Calculated properties

Crystal & Case & Method & Remark & Defect formation energy E$_f$ for q = +1 [eV] & Defect formation energy E$_f$ for q = 0 [eV] \\
\hline
O interstitial at the a-SiO$_2$/a-InGaZnO$_4$ interface, structural model 2 & 4.0 Å into the amorphous InGaZnO4 from interface 2, bonded to 2 In + 1 Zn at charge +1, bonded to 2 In + 1 Zn at charge -2, Fermi level at the VBM of amorphous InGaZnO4, against O2 molecules & r2SCAN meta-GGA & one site in one model; the defect moves or rebonds away from this site; not checked against measurements & 0.02 & 0.28 \\